Crystal & Space group & Method & Result \\
\hline
triclinic RhZn$_{6}$GaSb$_{8}$ & P1 & r2SCAN+rVV10 & V/N 24 Å³ per atom \\
Zn4Ta2O9 & Pbcn & hybrid DFT (HSE06) & theoretical bandgap energy 5.0 eV \\
monoclinic PrN$_{2}$ & C2/c & DFT (r2SCAN) & ΔE$_{f}$ -0.9 eV atom⁻¹ \\
tetragonal NaBiS$_{2}$(101) slab & I4$_{1}$/amd & DFT (r2SCAN) & E$_{surf}$ 0.3 J/m^2 \\